Calculated properties

Calculations on the tetragonal polymorph of ZrO2 (P42/nmc) with 3.12% of its cation sites taken by Ca and 3.12% by Mo (unstressed, disorder represented by a single Zr30CaMoO64 quasirandom cell) with DFT (PBEsol) (remark: the same calculation in r2SCAN+rVV10 missed its lab check) yield a mean static permittivity (at fixed strain) of 43.9, a lowest principal static permittivity (at fixed strain) of 22.3, a middle principal static permittivity (at fixed strain) of 51.6 and a highest principal static permittivity (at fixed strain) of 57.9.
Calculations on monoclinic (P21/c) HfO2 with Ba on 9.38% of the cation sites and compensating vacancies on 4.69% of the O sites (stress-free, one quasi-random Hf29Ba3O61 cell) with DFT (PBEsol) yield a mean static permittivity (at fixed strain) of 19.5, a lowest principal static permittivity (at fixed strain) of 16.4, a middle principal static permittivity (at fixed strain) of 20.3 and a highest principal static permittivity (at fixed strain) of 21.8.
Calculations on yttrium-doped tetragonal ZrO2 (space group P42/nmc) with Y on 12.5% of its cation sites and compensating vacancies on 3.12% of its O sites (Zr28Y4O62 SQS supercell, one configuration, matched to the polar phase's (111) plane at +2% biaxial strain, own lowest-energy orientation) with DFT (LDA) (remark: the same calculation in r2SCAN+rVV10 missed its lab check; the tetragonal cell is distorted, and is tetragonal only on average; linear only in small fields) yield a mean static permittivity (at fixed strain) of 36.7, a static permittivity normal to the film (at fixed strain, with its fourfold axis at about 55° to the film's normal) of 25.2, a lowest principal static permittivity (at fixed strain) of 25.0, a middle principal static permittivity (at fixed strain) of 31.5 and a highest principal static permittivity (at fixed strain) of 53.5.
Calculations on Y-Nb co-doped m-Hf0.5Zr0.5O2 (P21/c), 12.5 cat% Y and 12.5 cat% Nb (unstressed, disorder represented by a single Hf12Zr12Y4Nb4O64 quasirandom cell) with r²SCAN+rVV10 yield a mean static permittivity (at fixed strain) of 20.2, a lowest principal static permittivity (at fixed strain) of 16.2, a middle principal static permittivity (at fixed strain) of 21.3 and a highest principal static permittivity (at fixed strain) of 23.2.